{"compound": "tetragonal NaMnSe2", "space_group": "No. 119", "method": "LDA", "magnetization M [μB/atom]": 0.9}